Calculated properties

crystal & symmetry & method & result \\
\hline
C$_4$H$_{24}$B$_2$MgN$_4$ & P2$_1$2$_1$2 & HSE & calculated minimum direct band gap 7.66 eV; calculated band gap including spin-orbit coupling 7.60 eV \\
TiCrFeAl & F$\bar{4}$3m & HSE & calculated minimum direct band gap 2.01 eV \\